Calculated properties

CaMg2As2 (P-3m1)
functional: DFT-r2SCAN
modulus of rigidity: 41 GPa
Young's modulus: 98 GPa

gurimite (barium orthovanadate)
functional: DFT-r2SCAN
modulus of rigidity: 35.1 GPa
Young's modulus: 91.7 GPa

UMg3Ni8 (R3m)
functional: DFT-r2SCAN
modulus of rigidity: 63 GPa
Young's modulus: 165 GPa

CuBeGaSe3 (Cm)
functional: DFT-r2SCAN
modulus of rigidity: 38 GPa
Young's modulus: 97 GPa